DFT results

| formula | space group | system | theory | remark | result |
|---|---|---|---|---|---|
| ZrBi2Ag2O4Se2 | I4/mmm, #139 | +1.5% biaxial strain in the (001) plane, other dimensions held | r²SCAN | - | hole effective mass m_h* harmonically averaged over directions 0.684 mₑ; median optical transition energy 4.339 eV; E_strained − E_unstrained 6.630 meV atom⁻¹; mean in-plane stress σ_∥ (positive = tensile) 4.364 GPa |
| C8H10 | P21/c | at 1 GPa | HSE06+D3 | doubtful | hole effective mass m_h* harmonically averaged over directions 5.344 mₑ |
| HgMg4Se2Te3 | R3m | +1.6% uniaxial strain along [11-20], other dimensions held | r²SCAN | - | hole effective mass m_h* harmonically averaged over directions 0.291 mₑ; E_strained − E_unstrained 1.595 meV atom⁻¹; uniaxial stress (+ tensile, − compressive) 1.034 GPa |
| post-aragonite CaCO3 | Pmmn | - | HSE06 | doubtful | hole effective mass m_h* harmonically averaged over directions 1.399 mₑ |
| YTlSeTe | P-6m2 | - | BEEF-vdW | - | hole effective mass m_h* harmonically averaged over directions 0.285 mₑ; VRH shear modulus G 18.46 GPa; VRH Young's modulus 46.53 GPa; elastic stiffness constant C11 57.48 GPa; elastic stiffness constant C12 19.61 GPa |
| CsKI2O6 | Pm | - | PBEsol | - | hole effective mass m_h* harmonically averaged over directions 0.625 mₑ |
| CaGa4O7 | C2/c | - | PBEsol | doubtful | hole effective mass m_h* harmonically averaged over directions 1.686 mₑ |
| Ca2SiS4 (calcium thiosilicate) | P21/m, #11 | - | r²SCAN | - | hole effective mass m_h* harmonically averaged over directions 0.789 mₑ |
| matlockite-type BaFBr | - | - | PBEsol | - | hole effective mass m_h* harmonically averaged over directions 1.058 mₑ |
| ZnNa2SiTe4 | I-4, #82 | - | optB88-vdW+U | - | hole effective mass m_h* harmonically averaged over directions 0.411 mₑ |
| ordered Ba0.75Sr0.25NiO2 | Imm2, #44 | +1% uniaxial strain along [001] | r²SCAN | doubtful | hole effective mass m_h* harmonically averaged over directions 1.286 mₑ |
| BiSrRaSbO6 | F-43m, #216 | - | r²SCAN | - | hole effective mass m_h* harmonically averaged over directions 0.638 mₑ |
| ordered HgIn0.5Al0.5Cl2 | Cm, #8 | - | PBEsol | - | hole effective mass m_h* harmonically averaged over directions 0.182 mₑ; VRH shear modulus G 3.47 GPa; VRH Young's modulus 9.31 GPa; Poisson's ratio (Voigt–Reuss–Hill average) 0.342; polycrystalline P-wave velocity 1.747 km s⁻¹; transverse sound velocity v_t of the polycrystalline aggregate 0.857 km s⁻¹ |
| C16H12N2O8PtS4 | P-1, #2 | at 6 GPa | LDA | doubtful | hole effective mass m_h* harmonically averaged over directions 5.911 mₑ |
| Al8C2S7O | Cm, #8 | - | r²SCAN | - | hole effective mass m_h* harmonically averaged over directions 1.181 mₑ |
| KYHfTiO6 | F-43m | at 8 GPa | r²SCAN | doubtful | hole effective mass m_h* harmonically averaged over directions 1.199 mₑ |
| SnPbSSe | Pmm2, #25 | - | r2SCAN+rVV10 | doubtful | hole effective mass m_h* harmonically averaged over directions 0.201 mₑ |
| SrCu2O2 | I41/amd | +3% biaxial strain in the (100) plane, other dimensions held | PBEsol | - | hole effective mass m_h* harmonically averaged over directions 0.745 mₑ; E_strained − E_unstrained 14.94 meV atom⁻¹ |
| Sr5Ge3O8 | I4mm, #107 | - | PBEsol | doubtful | hole effective mass m_h* harmonically averaged over directions 1.228 mₑ |
| Ba2BiNbO6 | P-1 | - | PBEsol | doubtful | hole effective mass m_h* harmonically averaged over directions 0.398 mₑ |
| cubic calcium metasilicate perovskite | Pm-3m, #221 | -2.25% biaxial strain in the (001) plane | LDA | doubtful | hole effective mass m_h* harmonically averaged over directions 0.852 mₑ |
| Sc2SrS4 | I422, #97 | - | MVS | - | hole effective mass m_h* harmonically averaged over directions 1.165 mₑ |
| SrRuO3 (SRO) | P21/m, #11 | - | LDA | - | hole effective mass m_h* harmonically averaged over directions 1.419 mₑ |
| SnGe3O8 | C2/m | +2% uniaxial strain along [100], other dimensions held | PBEsol | - | hole effective mass m_h* harmonically averaged over directions 1.413 mₑ; E_strained − E_unstrained 2.845 meV atom⁻¹; uniaxial stress (+ tensile, − compressive) 5.053 GPa |